First-principles data

crystal, symmetry, method, N(E) within ~0.4 eV of E_F [states/eV per atom]
CoLa3C4, P-1, PBEsol, 0.333